Computed values

According to r2SCAN shifted to the HSE06 gap, RbCN3O6 (P21/c) has an index of refraction at 589 nm almost perpendicular to the ab-plane of 1.78, a refractive index at 589 nm for light polarized along b of 1.83 and an index of refraction at 8° to the a-axis for a wavelength of 589 nm of 2.01.
At the r2SCAN+rVV10 level, Cs4PbCl6 (R-3c) shows an in-plane (ab) electron effective mass of 1.1 mₑ and an electron effective mass along [001] of 0.91 mₑ.
According to r2SCAN meta-GGA, Au5In2Sb2 (P-1) has an interband ε_2 at 0.5 eV of 115, an interband ε_2 at 0.75 eV of 94, an interband ε_2 at 1 eV of 65, an interband ε_2 at 1.25 eV of 53, an interband ε_2 at 1.5 eV of 37 and an interband ε_2 at 2 eV of 18.
At the r2SCAN+rVV10 level, C14H19BF2O3 (P-1) shows a V/N of 8.0 Å³ per atom.
According to r2SCAN meta-GGA, ScZrCu2Sn2 (P3m1) has a per-atom electron population of the occupied Sc(3d) states of 2.0, a band center ε_3d − E_F of occupied Sc states of -2.18 eV, a per-atom electron population of the occupied Zr(4d) states of 3.2, a band center ε_4d − E_F of occupied Zr states of -2.43 eV, a per-atom electron population of the occupied Cu(3d) states of 9.7 and a band center ε_3d − E_F of occupied Cu states of -3.79 eV.
At the r2SCAN meta-GGA level, Sr5Zn4Al (P4/mmm) shows an electronic density of states at the Fermi level N(E_F) of 0.65 per eV per atom.
According to r2SCAN meta-GGA, Cs3AuF6 (P4/mnc) has a formation enthalpy of -2.31 eV/atom.
According to r2SCAN meta-GGA, Ti2Ni2Sn (P4/mbm) has a free-carrier plasma frequency of 3.34 eV, a square root of the mean-square Fermi velocity of 3.34 ×10⁵ m/s, a ρ_0 × λ of 15.9 ×10⁻¹⁶ Ω m², a lowest plasma frequency ω_p of 2.17 eV, a highest plasma frequency ω_p in any direction of 4.91 eV and a ρ_0λ along the best axis of 8.15 ×10⁻¹⁶ Ω m².
According to r2SCAN meta-GGA, SrCd2Ge2 (I4/mmm) has an interband ε_2 at 0.5 eV of 22, an interband ε_2 at 0.75 eV of 14, an interband ε_2 at 1 eV of 17, an interband ε_2 at 1.25 eV of 17, an interband ε_2 at 1.5 eV of 19 and an interband ε_2 at 2 eV of 18.
At the r2SCAN meta-GGA level, UIrPt4 (F-43m) shows a Bader partial charge averaged over U sites of 1.89 e, a Bader partial charge averaged over Ir sites of -0.32 e and a Bader partial charge averaged over Pt sites of -0.39 e.
At the r2SCAN meta-GGA level, Zr2TiNi2 (Immm) shows a worst-axis ρ_0λ of 12.3 ×10⁻¹⁶ Ω m².
According to r2SCAN+U, Cu3Ga2(SeO3)6 (P21/c) has a per-atom electron population of the occupied Se(4p) states of 2.1, an occupied Se 4p band centre relative to the VBM of -4.91 eV, a per-atom electron population of the occupied O(2p) states of 4.9 and an occupied O 2p band centre relative to the VBM of -2.98 eV.
At the r2SCAN meta-GGA level, Sr4RhTi3O12 (C2/m) shows a nearest-neighbour bond length d(Ti–O) of 1.93 Å, a nearest-neighbour bond length d(Rh–O) of 1.96 Å and a nearest-neighbour bond length d(Sr–O) of 2.65 Å.
According to r2SCAN meta-GGA, Y2CoIrGa (Imm2) has a worst-axis ρ_0λ of 32.7 ×10⁻¹⁶ Ω m² and a spin polarisation of the current of 48 %.
According to r2SCAN meta-GGA, Ca5AgSn4 (P4/mmm) has a C_abs/V of a small sphere in water (400–700 nm) of 29 μm²/μm³ and a C_abs/V of a small sphere in water (700–1350 nm) of 3.5 μm²/μm³.
According to r2SCAN+rVV10, Ba2AsS3Cl (Pnma) has a Bader partial charge averaged over Ba sites of 1.53 e, a Bader partial charge averaged over As sites of 0.73 e, a Bader partial charge averaged over S sites of -0.99 e and a Bader partial charge averaged over Cl sites of -0.83 e.